First-principles data

With PET-OMat-S (machine-learned potential), we obtain for InTiSc2 (P4/mmm) a GH of 38.56 GPa, an E_Hill of 97.73 GPa, a c11 of 111.0 GPa, a c12 of 31.74 GPa, a c13 of 63.07 GPa and a c33 of 94.98 GPa.

Calculations on C9H5N (P-1) (P = 1 GPa) with HLE16 yield a calculated band-gap energy of 3.0 eV.

With SCAN, we obtain for BaGe7P12 (R-3) (+2% (0001) biaxial strain, out-of-plane dimension fixed) a calculated minimum direct energy gap of 1.325 eV.

With DFT (r2SCAN), we obtain for MgPb2Se3 (Immm) (+3% (001) biaxial strain, out-of-plane dimension fixed) a calculated minimum direct energy gap of 1.498 eV.